Computed values

PBEsol+D3(BJ) predicts that GeCSi2O8 (P3) (at 15 GPa) has a calculated bandgap of 4.5 eV.
DFT (PBE) predicts that AlRuLa<sub>2</sub>O<sub>6</sub> (P4/mmm, No. 123) has a net spin moment of 0.0 μB/atom.